First-principles data

We ran HSE06-D3(BJ)//r²SCAN+rVV10 on the etch step (*Ge)GeHF2 + H2O(g) → *GeH + GeHF2(OH)(g) (H2O breaking the last Ge-Ge back bond) on H-terminated Ge(111) (one H per surface Ge atom) (1.25 nm² cell) (remark: its k-points omit Γ, so the gap may be too wide) and found that its vacuum-aligned lowest unoccupied level of the product slab, free of gaseous products is -3.05 eV.

When the reaction N-Zr(NEtMe)3* + N2H4 → N-Zr(NEtMe)2(NHNH2)* + HNEtMe (co-reactant's ligand exchange; following N-H* + Zr(NEtMe)4 → N-Zr(NEtMe)3* + HNEtMe; the grafted Zr is bonded to one NH and one NH2 of the surface) on β-Si₃N₄(0001) (NH₂: 6.0/nm², NH: 6.0/nm²) (1.50 nm² cell) is calculated with HSE06-D3(BJ)//r²SCAN+rVV10, the lowest unoccupied energy level of the product slab with respect to vacuum, without any gaseous by-product is -1.06 eV.